First-principles data

Crystal  Space group  Theory  Polycrystalline longitudinal elastic wave velocity v_l [km s⁻¹]  Transverse acoustic velocity v_T in polycrystalline form [km s⁻¹]  Elastic-constant Debye temperature T_D [K]
Sr2ZnSi3  Cm, no. 8  PBEsol  4.921  2.966  350.2
BaSrPt2Ge6  Amm2, no. 38  PBEsol  4.150  2.249  272.2
ZnHgS2  Pmn21, no. 31  PBEsol  3.575  1.636  192.5
WNi2Pd2  Cm, no. 8  HSE06  5.165  2.551  361.7
WAg2Cu  P4/mmm, no. 123  PBEsol  4.420  2.074  282.2
YSc3Ge4  Cm, no. 8  PBEsol  5.668  3.338  409.1
Hf2TiZr6Ag3  Cmmm, no. 65  PBEsol  4.473  2.317  283.5
NiMnCr4Se8  F-43m, no. 216  MACE-MPA-0 (machine-learned potential)  4.414  2.186  267.0